At the PET-MAD-S 1.6 (machine-learned potential) level, trigonal ordered Zn₀.₅Hg₀.₅S₀.₂₅Se₀.₇₅ [P3m1, no. 156] (remark: without LO-TO splitting) shows a highest zone-center phonon frequency of 297 cm-1.
According to LAK, cinnabar-type HgTe (uniaxially strained by -3.6% along [0001]) has an onset of strong absorption (10 per μm) of 2.144 eV, a reflectance at 589 nm of 39.34 %, a refractive index at 589 nm of 4.332, an extinction coefficient at 589 nm of 0.364, a refractive index at 193 nm of 1.061 and an extinction coefficient at 193 nm of 1.539. When unstrained HgTe (F-43m) is measured, the refractive index is 3.7.
According to r²SCAN+SOC, ZrFe2Sn [Fm-3m] (remark: doubtful: a missing or small moment may come from starting with too little spin, or none) has a hole mass (harmonic mean over directions) of 0.345 m_e.
According to hybrid DFT (HSE06), rhombohedral CaSrCsO₆Br [R3, no. 146] has a volume of 16.3 Å³/atom.